Simulation summary

SevenNet-l3i5 (machine-learned potential) predicts that anatase TiO<sub>2</sub> (-3% biaxial strain in (100), no Poisson relaxation) has a strain energy of 27.98 meV atom⁻¹ and a half-trace of the in-plane stress tensor (compression negative) of -13.76 GPa. DFT (PBE) gives PbSiGe2 in R3m (-1% biaxial strain in the (11-20) plane) a strain energy of 1.770 meV atom⁻¹ and a half-trace of the in-plane stress tensor (compression negative) of -1.013 GPa. PET-OMAD-S (machine-learned potential) predicts that LiCo<sub>6</sub>P<sub>4</sub> in P-6m2 ((10-10)-plane biaxial strain: +4.5%) has a strain energy of 46.09 meV atom⁻¹ and a half-trace of the in-plane stress tensor (compression negative) of 14.27 GPa. PET-MAD-S 1.6+D3(BJ) (machine-learned potential) gives InB2AlP4 in Amm2 (-1% uniaxial strain along [001]) a strain energy of 0.943 meV atom⁻¹ and an axial stress under uniaxial loading (tensile positive) of -1.838 GPa.